{"formula": "PdNiNa₂F₈", "sg": "Cmmm", "xc": "r2SCAN+U", "hole mass (along a) [m_e]": 5.2, "hole mass (along c) [m_e]": 31, "hole mass (along b) [m_e]": 39}
{"formula": "SrSiH", "sg": "R-3m", "xc": "DFT (r2SCAN)", "permittivity at 633 nm (ε1)": 8.3, "permittivity at 633 nm (ε2)": 6.7}
{"formula": "ZrGe₂", "sg": "Cmcm", "xc": "DFT (r2SCAN)", "reflectance (450 nm) [%]": 54, "reflectance (550 nm) [%]": 55, "reflectance (633 nm) [%]": 57, "reflectance (650 nm) [%]": 57}
{"formula": "Ag₂ZnC₂O₆", "sg": "R-3", "xc": "DFT (r2SCAN)", "electrons per atom (filled shells, O 2p)": 4.9, "band centre from the valence band top (filled shells, O 2p) [eV]": -4.11}
{"formula": "Mn₇FeP₁₂O₄₈", "sg": "P1", "xc": "r2SCAN+U", "electrons per atom (filled shells, Mn 3d)": 4.7, "band centre from the Fermi level (filled shells, Mn 3d) [eV]": -4.25, "electrons per atom (filled shells, Fe 3d)": 5.6, "band centre from the Fermi level (filled shells, Fe 3d) [eV]": -5.92, "electrons per atom (filled shells, P 3p)": 1.0, "band centre from the Fermi level (filled shells, P 3p) [eV]": -5.12}
{"formula": "PdRuLa₃", "sg": "P-1", "xc": "DFT (r2SCAN)", "quadrupole coupling size (Pd) [MHz]": 146, "highest NQR line (Pd) [MHz]": 39.8}
{"formula": "Rh₄NiGe₂", "sg": "R-3m", "xc": "DFT (r2SCAN)", "interband ε2 (0.5 eV)": 41, "interband ε2 (0.75 eV)": 52, "interband ε2 (1 eV)": 48, "interband ε2 (1.25 eV)": 35, "interband ε2 (1.5 eV)": 29, "interband ε2 (2 eV)": 21}
{"formula": "AuNi₂Y₅", "sg": "I4/mcm", "xc": "DFT (r2SCAN)", "field gradient Vzz (Ni) [×10²¹ V/m²]": -4.02, "field gradient's asymmetry (Ni)": 0.34, "quadrupole coupling size (Ni) [MHz]": 15.7, "highest NQR line (Ni) [MHz]": 8.01}
{"formula": "Ni₅Si₃", "sg": "P6₃/mcm", "xc": "DFT (r2SCAN)", "mean interband ε2 from 800 to 2500 nm": 24}
{"formula": "Ir₅TaTi₄", "sg": "P4/mmm", "xc": "DFT (r2SCAN)", "interband ε2 (0.5 eV)": 63, "interband ε2 (0.75 eV)": 24, "interband ε2 (1 eV)": 14, "interband ε2 (1.25 eV)": 13, "interband ε2 (1.5 eV)": 16, "interband ε2 (2 eV)": 27}
{"formula": "AgZrB", "sg": "R3m", "xc": "DFT (r2SCAN)", "permittivity at 633 nm (ε1)": -7.8, "permittivity at 633 nm (ε2)": 18}
{"formula": "Mg2PuOsO8", "sg": "Cmmm", "xc": "DFT (r2SCAN)", "electron mass (along b) [m_e]": 1.9, "electron mass (along c) [m_e]": 3.2, "electron mass (along a) [m_e]": 3.8}
{"formula": "MnAsO₄·H₂O", "sg": "C2/c", "xc": "r2SCAN+U", "mean spins with what they induce (Mn) [μB]": 4}
{"formula": "MnW₂Ti₂", "sg": "I4/mmm", "xc": "DFT (r2SCAN)", "magnetisation [T]": 0.27, "spin polarisation at Fermi level [%]": -47}
{"formula": "Cd₁₁Ba", "sg": "I4₁/amd", "xc": "DFT (r2SCAN)", "mean Bader charge (Ba) [e]": 1.23, "mean Bader charge (Cd) [e]": -0.11}
{"formula": "Ir₄FeLa₂Ge₃", "sg": "P-4m2", "xc": "DFT (r2SCAN)", "theoretical band gap [eV]": 0.00}